Calculated properties

formula & system & theory & remark & result \\
\hline
near-interface indium vacancy at the Al$_2$O$_3$/In$_{0.5}$Ga$_{0.5}$As(001) interface with cation termination & site bound to 2 As and 3 O in In$_{0.5}$Ga$_{0.5}$As, 0.3 Å from interface 2, where its lower cation-terminated (001) face meets Al$_2$O$_3$ & HISS & one site in one model; the defect moves or rebonds away from this site; includes a wider rearrangement of the stack; not converged with the cell's size; the same calculation in HSE06 missed its lab check & ε(+1/-1) − E$_{VBM}$, In$_{0.5}$Ga$_{0.5}$As 0.47 eV \\
an As vacancy near the interface of pseudomorphic In0.5Ga0.5As on InP(001) & 9.6 Å into the In0.5Ga0.5As from interface 2, at a site bonded to 2 Ga + 2 In & HSE & one site in one model; a metastable level; this method missed its lab check & ε(+3/+2) − E$_{VBM}$, In$_{0.5}$Ga$_{0.5}$As 0.02 eV; depth of the (+3/+2) level below the In$_{0.5}$Ga$_{0.5}$As conduction band minimum 0.49 eV; ε(+3/+2) − E$_{VBM}$, InP 0.49 eV; depth of the (+3/+2) level below the InP conduction band minimum 0.83 eV \\